Computed values

1. FeNi2GeO6 (R3), Al substituting for Ge, 1 in 4: r2SCAN+rVV10 near-E_F spin polarization 96.05 %, net spin magnetisation per cell 31 μ_B, max. atomic spin moment m_s 3.980 μ_B
2. Cs4HClBr2 (P2/m), S substituting for Br (site 2 of 2), 1 in 8: hybrid DFT (HSE06) ΔE_sub 3.01 eV